{"formula": "ordered Ge0.4Si0.6C", "sg": "R3m", "xc": "DFT (LDA)", "remark": "doubtful: it includes the strain energy of another functional's geometry", "formation energy per atom [eV/atom]": 0.48}
{"formula": "Ta2WC3", "sg": "Cmcm", "xc": "PET-OMat-S (machine-learned potential)", "formation energy per atom [eV/atom]": -0.33}
{"formula": "Ge2Bi2O5", "sg": "P-3m1", "xc": "DFT (LDA)", "remark": "doubtful: it includes the strain energy of another functional's geometry", "formation energy per atom [eV/atom]": -1.02}
{"formula": "SbAl2NP2", "sg": "I-4m2", "xc": "PET-OMAD-S (machine-learned potential)", "formation energy per atom [eV/atom]": -0.22}